Calculated properties

| Compound | Space group | Case | Theory | Result | expt. |
|---|---|---|---|---|---|
| Cu2CdSnSeTe3 | Cm | +3% uniaxial strain along [010] | N12 | mean atomic volume 29 Å^3/atom | - |
| CaF6Ti | #225 | +1% uniaxial strain parallel to [110] | HSE06 hybrid DFT | calculated direct band gap 7.056 eV | - |
| rock-salt PbSe | - | [110], [001] shear strain component = +4.5% | M11 | calculated band gap 4.5 eV | unstrained PbSe (halite, Fm-3m): band gap = 0.26 eV (298 K) |
| AsGaInP | #115 | -0.75% uniaxial strain parallel to [001] | r2SCAN-L | mean atomic volume 24 Å^3/atom | - |
| Mg3ZnO4 | P-6m2 | - | revTPSS | mean atomic volume 11 Å^3/atom | - |
| Au2RhTa | #123 | - | TM | formation energy 0.0 eV/atom | - |
| GaNbPd | #107 | - | RPA@r2SCAN | formation energy -0.5 eV/atom | - |
| CsLiMgS2 | #119 | - | DFT (PBEsol) | mean atomic volume 24 Å^3/atom | - |